## Bi2STe2, sheet
PBE+D3(BJ) results
computed lowest direct bandgap: 1.268 eV

## Ba2TiSnO6 (space group P4/mmm), -0.8% biaxial strain in the (100) plane
DFT (PBE) results
computed lowest direct bandgap: 2.036 eV

## Cd4SeTe3 (space group P-4m2, #115)
r2SCAN meta-GGA results
bulk modulus K: 43 GPa

## BaCaPd4Sb4 (space group I4/mmm, #139)
r2SCAN meta-GGA results
mass density: 7.395 g/cm³
average nearest-neighbor distance: 2.869 Å
a-axis lattice constant: 6.332 Å
cell length c: 12.21 Å
average Sb-site bond length (6 nearest neighbors): 2.822 Å

## Nb7Co6 μ phase, +3% (0001) biaxial strain
RPBE results
N(E) within ~0.4 eV of EF: 1.137 states/eV per atom

## CuCrO2 (space group C2/m, #12), [001] axis strained uniaxially by +0.8%
PET-OMat-S (machine-learned potential) results
remark: doubtful
ΔE vs. the undeformed cell: 0.237 meV atom⁻¹
uniaxial stress σ (positive in tension): 1.070 GPa

## AgSb2Au (space group Cmmm, #65), at 4.5 GPa
DFT-LDA results
N(E) within ~0.2 eV of EF: 0.381 states/eV per atom
average Fermi velocity: 12.31 10⁵ m/s

## HfZrO4 (space group Pc, #7), [010] axis strained uniaxially by +1%
DFT (PBE) results
largest Zr–ligand distance in the first coordination shell: 2.296 Å